We ran r2SCAN+rVV10 on the reaction Mo(CO)3(cht·H)* + H2 → MoH(CO)3* + cht·H2 on methylated amorphous SiO2 (a model of SiOCH), with 2.8 Si-CH3 and 1.4 OH per nm², carrying the product of O-H* + Mo(cht)(CO)3 → O-Mo(CO)3(cht·H)* (1.45 nm² cell) (remark: one patch of a glass that a learned potential made; the precursor's own reaction is doubtful; the slab may have a lower form) and found that its interatomic distance across the newly formed Mo–H bond in the relaxed product is 1.70 Å.
We ran transition-state theory on optB88-vdW//r2SCAN+rVV10 on (2,4-dimethylpentadienyl)(ethylcyclopentadienyl)ruthenium adsorbed on a full inhibitor layer of aniline (bound by aniline → C6H6N* + ½ H2; 5.4 per nm²), less one molecule per cell, on clean Cu(111) (1.48 nm² cell, gas at 10 Pa) (remark: not checked against measurements; with estimated vibrations) and found that its log10 of the equilibrium fractional coverage of the molecular (non-dissociated) precursor state at 250 °C, ignoring its reactions is -8.0.
We ran rev-vdW-DF2//r2SCAN+rVV10 on the reaction Ru(C6H6)(chd·H)* + H2 → RuH(C6H6)(chd·H)* + H* (with that H on an atom that held the fragment) on amorphous HfO2 with adsorbed O-Ru(C6H6)(chd·H)* (OH density 6.7 per nm²) from the addition of Ru(C6H6)(chd) to O-H* with no gas-phase byproduct (1.19 nm² cell) (remark: not checked against measurements; one patch of a glass that a learned potential made) and found that its adsorbed-product state energy with respect to the isolated reactants is 0.54 eV.
When the reaction Mo(cht)(CO)3 → C10H7MoO3* + H* (by C-H scission, on the surface's metal atoms; Mo(cht)(CO)3 = tricarbonyl(cycloheptatriene)molybdenum) at a full inhibitor layer of ethanol (bound by EtOH → C2H5O* + ½ H2; 6.7 per nm²), less one molecule per cell, on bare TiN(100) surface (1.78 nm² cell, gas at 10 Pa) is calculated with transition-state theory on optB88-vdW//r2SCAN+rVV10 (remark: not checked against measurements; with estimated vibrations), the log10 of the first-order rate constant for reaction of the adsorbed species, in s⁻¹, at 250 °C is -12.1.